amorphous SiO2 with 4.1 OH groups/nm², C atom (in C2H5OSb; bonded to 2 H, O and C) of the adsorbed product of the step O-H* + O-Sb(OEt)2* → (O)2Sb(OEt)* + EtOH (earlier: Sb(OEt)3 binds at O-H and loses OEt as EtOH), surface coverage 0.69 nm⁻²
functional: r2SCAN on r2SCAN+rVV10 geometries
remark: one small patch, and a learned potential made the glass; the surface is metastable, as it has a lower form; the product may have lower forms
initial-state Bader charge of C (no core hole): 0.51 e

amorphous HfO2 slab, bare before 5.0 HBr per nm² were added, recoil ejection of H2O from the surface, COM kick to H2O along the outward normal, 1 O-Hf bond to slab, group's O at depth 3.60 Å from topmost atom, A_cell = 1.19 nm², T = 0 K
functional: r2SCAN molecular dynamics
remark: not checked against measurements; may be off, as the trajectory didn't conserve energy well; a learned potential made the glass
estimated kinetic energy of outward center-of-mass motion of escaped H2O for a recoil of 4.162 eV: 0.07 eV

MgO, N-Li pair (NO–LiMg), charge 0, spin 1, about C2v symmetry, nucleus: Mg with 5 O at 2.03 to 2.12 Å and 1 N at 2.19 Å, 2.19 Å from the atom with the most spin, mean of 4 alike
functional: DD-PBE0 on HSE06 geometries
remark: the isotropic part lacks core polarization
²⁵Mg isotropic hyperfine coupling constant: 1.52 MHz
b(²⁵Mg) = (A∥ − a)/2: -0.54 MHz

amorphous In-Ga-Zn oxide (In:Ga:Zn = 1:1:2), Zn atom (neighbours O at 1.94, 1.94 and 2.03 Å; H at 1.76 Å; nearest metal In at 3.08 Å; 1.76 Å from the defect) at an O vacancy holding two H (charge +2; as one H on metal and a hydroxyl; the missing O was bonded to 2 In and 2 Zn; nearest metals Zn at 1.9 Å, In at 2.2 Å, In at 2.5 Å, Zn at 2.6 Å and Ga at 3.3 Å)
functional: HSE06 on r2SCAN geometries
remark: such values missed their lab check; a learned potential made the glass
⁶⁷Zn quadrupolar coupling constant C_Q: -22.2 MHz
EFG asymmetry parameter η: 0.68

corundum (Al2O3), O-La pair (O_i–La_Al), charge -1, spin 1/2, about C1 symmetry, nucleus: O with 2 Al at 1.85 Å, 1 O at 1.87 Å and 1 La at 2.44 Å, part of the defect and with the most spin
functional: hybrid DFT (HSE06)
remark: this charge is never the stable one
a_iso(¹⁷O): -66.9 MHz
anisotropic ¹⁷O hyperfine coupling constant b (A∥ = a + 2b): -88.8 MHz
oxygen-17 quadrupole coupling constant (QCC): -6.42 MHz
EFG asymmetry parameter η: 0.50
N↑ − N↓ in the atom's Voronoi cell: 0.500 electrons
atomic s spin population ρs (PAW sphere): 0.011 electrons

rutile O2Ti in P42/mnm, #136, Tc-on-Ti substitution (TcTi), charge +1, spin 1, about C2 symmetry, nucleus: Tc with 6 O at 1.85 to 2.04 Å, part of the defect and with the most spin
functional: PBEsol on HSE06 geometries
N↑ − N↓ in the atom's Voronoi cell: 1.342 electrons

surface step SiClCH3* → CH3* + SiCl* on molybdenum/silicon-terminated tetragonal MoSi2(110)
functional: optB88-vdW//rev-vdW-DF2
remark: the same calculation in rev-vdW-DF2 missed its lab check
Ea from the adsorbed reactant: 0.99 eV

wurtzite AlN in P63mc, interstitial N, net spin 1 μB at charge +2 and 2 μB at charge +1
functional: HISS
remark: such values missed their lab check
vertical emission energy for recombination of a conduction band electron with the defect in charge state +2: 3.96 eV
vertical optical ionization energy, hole to the valence band, initial charge state +2: 2.66 eV

NbBr5 + SiH2Cl2 → Nb(SiHCl2)Br4 + HBr (silylation, gas phase)
functional: ωB97M-V//ωB97X-D3(BJ)
remark: not checked against measurements
singlet TS enthalpy relative to isolated reactants (T = 298 K): 119.2 kJ/mol

reaction 4 Zn(C2H5)2(g) + WOF4(g) → W(s) + 4 Zn(C2H5)F(g) + 7/2 C2H4(g) + CO(g) + 3 H2(g)
functional: ωB97M-V with measured sublimation enthalpies
remark: this method missed its lab check
ΔH(298 K) of reaction: 3.47 eV

F/Si(100)-(2×1) (1 ML, one F per dimer atom), Zr atom (bonded to 3 N and 5 C, and to F of the surface) of intact adsorbed ZrCp(NMe2)3, surface coverage 0.85 nm⁻²
functional: HSE06 ΔSCF on r2SCAN+rVV10 geometries
remark: its lab check passed, but had no case like this; its calibration, in a metal, may not carry over; at best metastable, as a reacted form is lower; less sure for a transition metal in a compound
EB(Zr 3d5/2) (adsorbate-free surface E_vac = 0, calibrated to one experimental line): 186.74 eV

InAlP2, P-4m2 phase, with 3.12% of P replaced by O (6.8 × 10^20 cm^-3), ordered alloy supercell, periodic charge-neutral doping, pristine r2SCAN lattice constants, SOC not included
functional: LAK on r2SCAN geometries
remark: not checked against measurements
theoretical average position of the spin-minority impurity-derived gap band with respect to the valence band top: 1.47 eV
theoretical E_min − EV for the minority-spin impurity band in the band gap: 1.35 eV
theoretical height of the minority-spin in-gap dopant band top above the VB edge: 1.51 eV
percentage occupancy of the spin-down (minority) impurity band in the gap: 0.0 %
O character of the minority-spin in-gap impurity band: 11 %
proportion of the impurity-induced minority-spin gap states on the oxygen atom's nearest neighbours: 44 %